Calculated properties

We ran r2SCAN+rVV10 on an unsupported 6-cation-layer Hf₀.₅Zr₀.₅O₂ (011) slab cleaved from the monoclinic P21/c phase (alternating Hf/Zr atomic layers, clean surfaces) (remark: not checked against measurements) and found that its surface stress along the cell's 5.11 Å edge (positive if tensile) is -1.62 N/m, its surface stress perpendicular to the cell's 5.11 Å edge (positive if tensile) is 1.97 N/m and its magnitude of the shear surface stress along the cell's 5.11 Å edge is 0.27 N/m.